Task: estimate the r2SCAN+rVV10 result for a substrate-free film of 8 cation planes cut parallel to (100) from a halite-type MgO crystal (Fm-3m) (2×2 slab, coverage of 1 NH3 per 35 Å² on each face) (remark: not checked against measurements).
Answer: ⟨d_bond⟩ in cation layer 1 from the surface (both faces averaged) 2.098 angstrom, ⟨d_bond⟩ in cation layer 2 from the surface (both faces averaged) 2.098 angstrom, ⟨d_bond⟩ in cation layer 3 from the surface (both faces averaged) 2.094 angstrom and ⟨d_bond⟩ in cation layer 4 from the surface (both faces averaged) 2.094 angstrom

Task: estimate the r2SCAN+rVV10 result for a T-phase (P42/nmc) Hf0.5Zr0.5O2 (110) film with 6 layers of metal ions and vacuum on both sides (indexing cell 3.6 × 3.6 × 5.2 Å, alternate-plane Hf/Zr order, adsorbate per face: 1 O as peroxide per 26 Å²) (remark: not checked against measurements; it may have no barrier to the lower form; only metastable).
Answer: layer-averaged bond length for cation layer 1 (layer 1 at the face with the higher vacuum level) 2.121 angstrom, layer-averaged bond length for cation layer 2 (layer 1 at the face with the higher vacuum level) 2.149 angstrom, layer-averaged bond length for cation layer 3 (layer 1 at the face with the higher vacuum level) 2.150 angstrom, layer-averaged bond length for cation layer 4 (layer 1 at the face with the higher vacuum level) 2.144 angstrom, layer-averaged bond length for cation layer 5 (layer 1 at the face with the higher vacuum level) 2.145 angstrom and layer-averaged bond length for cation layer 6 (layer 1 at the face with the higher vacuum level) 2.121 angstrom

Q: What does r2SCAN+rVV10 give for a T-phase (P42/nmc) ZrO2 (110) film with 8 layers of metal ions and vacuum on both sides (orientation given for a 3.6 × 3.6 × 5.2 Å bulk cell, each surface carrying 2 adsorbed H2O per 26 Å²) (remark: not checked against measurements)?
A: The ⟨d_bond⟩ in cation layer 1 from the surface (both faces averaged) is 2.200 angstrom, the ⟨d_bond⟩ in cation layer 2 from the surface (both faces averaged) is 2.136 angstrom, the ⟨d_bond⟩ in cation layer 3 from the surface (both faces averaged) is 2.162 angstrom and the ⟨d_bond⟩ in cation layer 4 from the surface (both faces averaged) is 2.156 angstrom.

Q: What does r2SCAN+rVV10 give for a T-phase (P42/nmc) HfO2 (101) film with 5 layers of metal ions and vacuum on both sides (orientation given for a 3.6 × 3.6 × 5.2 Å bulk cell, top and bottom each with 1 × (O exchanged for 2 F) per 45 Å²) (remark: not checked against measurements; it may have no barrier to the lower form; only metastable)?
A: The ⟨d_bond⟩ in cation layer 1 from the surface (both faces averaged) is 2.107 angstrom, the ⟨d_bond⟩ in cation layer 2 from the surface (both faces averaged) is 2.142 angstrom and the ⟨d_bond⟩ in cation layer 3 from the surface (both faces averaged) is 2.145 angstrom.

Q: What does r2SCAN+rVV10 give for a free-standing (100)-cut membrane of rutile-structured TiO2 (P42/mnm) comprising 6 cationic layers (2×2 slab, coverage of 8 H2O per 54 Å² on each face) (remark: not checked against measurements)?
A: The ⟨d_bond⟩ in cation layer 1 from the surface (both faces averaged) is 1.940 angstrom, the ⟨d_bond⟩ in cation layer 2 from the surface (both faces averaged) is 1.947 angstrom and the ⟨d_bond⟩ in cation layer 3 from the surface (both faces averaged) is 1.952 angstrom.

Task: estimate the r2SCAN+rVV10 result for a free-standing (110) film of 10 cation layers cut from zinc blende (F-43m) AlN (pristine surface, indexed using lattice parameters 4.4, 4.4 and 4.4 Å) (remark: not checked against measurements).
Answer: ⟨d_bond⟩ in cation layer 1 from the surface (both faces averaged) 1.801 angstrom, ⟨d_bond⟩ in cation layer 2 from the surface (both faces averaged) 1.885 angstrom, ⟨d_bond⟩ in cation layer 3 from the surface (both faces averaged) 1.894 angstrom, ⟨d_bond⟩ in cation layer 4 from the surface (both faces averaged) 1.889 angstrom and ⟨d_bond⟩ in cation layer 5 from the surface (both faces averaged) 1.889 angstrom

Q: What does r2SCAN+rVV10 give for a (110)-cut slab of alpha-PbO2-type SnO2 (Pbcn) with 5 cationic layers and vacuum on both sides (pristine surface, indexed using lattice parameters 4.7, 5.7 and 5.2 Å) (remark: not checked against measurements)?
A: The ⟨d_bond⟩ in cation layer 1 from the surface (both faces averaged) is 2.047 angstrom, the ⟨d_bond⟩ in cation layer 2 from the surface (both faces averaged) is 2.060 angstrom and the ⟨d_bond⟩ in cation layer 3 from the surface (both faces averaged) is 2.063 angstrom.

Task: estimate the r2SCAN+rVV10 result for a free-standing β-Ga2O3 (100) slab (C2/m phase) with 6 cation layers (indexed with a = 12.2 Å, b = 3.0 Å, c = 5.8 Å, (2×1) slab, each surface with 2 adsorbed NH3 per 35 Å²) (remark: not checked against measurements).
Answer: ⟨d_bond⟩ in cation layer 1 from the surface (both faces averaged) 1.937 angstrom, ⟨d_bond⟩ in cation layer 2 from the surface (both faces averaged) 1.929 angstrom and ⟨d_bond⟩ in cation layer 3 from the surface (both faces averaged) 1.930 angstrom

Task: estimate the r2SCAN+rVV10 result for an unsupported ultrathin film of alpha-phase Al2O3 (corundum, R-3c) consisting of 6 cation layers parallel to (11-20) (indices referred to a 4.8 × 4.8 × 13.0 Å cell, 1 O adsorbed as peroxide per 36 Å² surface cell on each side) (remark: not checked against measurements).
Answer: ⟨d_bond⟩ in cation layer 1 from the surface (both faces averaged) 1.868 angstrom, ⟨d_bond⟩ in cation layer 2 from the surface (both faces averaged) 1.896 angstrom and ⟨d_bond⟩ in cation layer 3 from the surface (both faces averaged) 1.900 angstrom

Q: What does r2SCAN+rVV10 give for free-standing wz-GaN(11-20) (bulk space group P6_3mc, thickness of 10 cation layers) (adsorbate density 3 HF/29 Å² on each face) (remark: not checked against measurements; some molecules are loosely bound and turn easily; sensitive to the arrangement of H)?
A: The layer-averaged bond length for cation layer 1 (layer 1 at the face with the higher vacuum level) is 1.899 angstrom, the layer-averaged bond length for cation layer 2 (layer 1 at the face with the higher vacuum level) is 1.947 angstrom, the layer-averaged bond length for cation layer 3 (layer 1 at the face with the higher vacuum level) is 1.947 angstrom, the layer-averaged bond length for cation layer 4 (layer 1 at the face with the higher vacuum level) is 1.949 angstrom, the layer-averaged bond length for cation layer 5 (layer 1 at the face with the higher vacuum level) is 1.947 angstrom and the layer-averaged bond length for cation layer 6 (layer 1 at the face with the higher vacuum level) is 1.950 angstrom.